{"formula": "ordered Hf₀.₅Zr₀.₅Ta₂", "sg": "F4̄3m", "case": "neutral Hf antisite on the Ta site, 24-site supercell, all Δμ = 0 relative to the elemental phases", "xc": "MACE-MPA-0 (machine-learned potential)", "energy of formation [eV]": 0.48}
{"formula": "ordered Cs₀.₄Li₀.₆I", "sg": "C2/m", "case": "Te-for-I substitution (3-fold site), x_Te = 20%", "xc": "EV93", "total magnetic moment per cell [μB]": 0.997, "max. atomic spin moment m_s [μB]": 0.442}
{"formula": "Pd5Au7", "sg": "C2/m", "case": "(100) surface, 6.4 Å film", "xc": "DFT-r2SCAN", "remark": "doubtful", "density of states within about 0.2 eV of the Fermi energy [states/eV per atom]": 0.614}
{"formula": "Pb₂OF₂", "sg": "P4₂/nmc", "case": "(1 0 0) slab, 8.2 Å thick layer", "xc": "DFT-HSE06", "mean NN distance [Å]": 2.294, "distance between the top and bottom atomic planes of the slab [Å]": 8.241, "minimum atomic pair distance r_min [Å]": 2.228}
{"formula": "PdMnS₂", "sg": "R3̄m", "case": "(101̄0) slab, 3.6 Å thick layer", "xc": "DFT-HSE06", "remark": "doubtful: it includes the strain energy of another functional's geometry", "surface energy σ [J m-2]": 0.68}
{"formula": "In₂Ni₃Se₂", "sg": "R3̄m", "case": "Te-for-Se substitution, on 1 of 8 sublattice sites", "xc": "vdW-DF-C09", "density of states within about 0.4 eV of the Fermi energy [states/eV per atom]": 0.539}
{"formula": "MgCN₂", "sg": "R3̄m", "xc": "DFT-PBEsol", "E_f [eV atom⁻¹]": -0.66, "experiment": "formation enthalpy = -61 kcal/mol (298 K)"}
{"formula": "ReMo₃WS₁₀", "sg": "Cm", "xc": "HSE06+D3(BJ)", "remark": "doubtful: it includes the strain energy of another functional's geometry", "E_f [eV atom⁻¹]": -0.91}
{"formula": "YZn3N3", "sg": "P63/mmc", "case": "As substituting for N (6-fold site), 1 in 18", "xc": "r2SCAN+D3(BJ)-ATM", "computed maximum bandgap in the neighbourhood of the Fermi energy [eV]": 0.845, "computed energy of the lowest unoccupied state relative to the highest occupied state [eV]": 0.845}
{"formula": "PtPd₃Ge₂", "sg": "C2/c", "xc": "DFT-r2SCAN", "unit cell dimension a [Å]": 7.672, "lattice parameter b [Å]": 12.80, "cell length c [Å]": 5.417, "mass per unit volume [g cm⁻³]": 11.63, "mean NN distance [Å]": 2.443, "angle β between the conventional lattice vectors a and c [deg]": 134.9}
{"formula": "Sc3Hf2ZrRu3Ir3", "sg": "Imm2", "xc": "DFT-HSE06", "E_f [eV atom⁻¹]": -1.11}
{"formula": "TiZrGe₂O₈", "sg": "Cm", "case": "neutral H interstitial, cell size N_atoms = 36", "xc": "MS1", "computed maximum bandgap in the neighbourhood of the Fermi energy [eV]": 3.300, "computed energy of the lowest unoccupied state relative to the highest occupied state [eV]": 0.243}